According to BEEF-vdW, P substituting for O in SrRu2O6 [P-31m] (1 in 18) has a substitutional energy of 2.04 eV.

According to optB86b-vdW, a Sb$_{Si}$ center (site 2 of 2) in trigonal Pd$_{2}$Si [No. 157] (on 1 of 9 sublattice sites) (remark: doubtful: it includes the strain energy of another functional's geometry) has a substitutional energy of 0.74 eV.

According to r2SCAN meta-GGA, a Bi$_{Se}$ center (site 1 of 3) in tetragonal Mg$_{2}$Cd$_{3}$Se$_{5}$ [No. 119] (on 1 of 25 sublattice sites) has a substitutional energy of 3.00 eV.

At the OFR2 level, Si substituting for As in MgNi2AsO6 [R3] (1 in 4) (remark: doubtful: it includes the strain energy of another functional's geometry) shows a substitutional energy of -3.86 eV.

According to HSE06 hybrid DFT, a P$_{O}$ center (4-fold site) in orthorhombic ZnVO$_{3}$ [No. 63] (on 1 of 18 sublattice sites) (remark: doubtful: it includes the strain energy of another functional's geometry) has a substitutional energy of 6.11 eV.

According to DFT-LDA, Ga substituting for Sc (site 2 of 2) in Sc2S3 [Fddd] (1 in 16) (remark: doubtful: it includes the strain energy of another functional's geometry) has a substitutional energy of 4.33 eV.

At the HSE06 hybrid DFT level, a Cr$_{Bi}$ center in hexagonal Bi$_{2}$Si$_{3}$O$_{9}$ [No. 176] (on 1 of 4 sublattice sites) (remark: doubtful: it includes the strain energy of another functional's geometry) shows a substitutional energy of -0.73 eV.

According to HSE06 hybrid DFT, an As$_{Sn}$ center in Mo$_{6}$SnSe$_{8}$ Chevrel phase (on 1 of 4 sublattice sites) (remark: doubtful: the cells may differ in a second way, such as a distortion that only some of them made, so their differences needn't come from the stated change) has a substitutional energy of 1.18 eV.

At the HSE06 hybrid DFT level, a Pb$_{Cu}$ center in orthorhombic CaCu$_{2}$O$_{3}$ [No. 59] (on 1 of 16 sublattice sites) (remark: doubtful: it includes the strain energy of another functional's geometry) shows a substitutional energy of 0.10 eV.

According to HSE06 hybrid DFT, Si substituting for Pd (site 1 of 2) in D022 TaPd3 [I4/mmm] (1 in 27) has a substitutional energy of 0.28 eV.

At the DFT (PBEsol) level, Sn substituting for Al (site 2 of 5) in La2AgAl7 [P-4m2] (1 in 28) shows a substitutional energy of 0.37 eV.

At the r2SCAN meta-GGA level, a Sn$_{Ga}$ center (next to 4 As) in orthorhombic Ga$_{8}$P$_{3}$As$_{3}$Sb$_{2}$ [No. 38] (on 1 of 16 sublattice sites) shows a substitutional energy of 1.51 eV.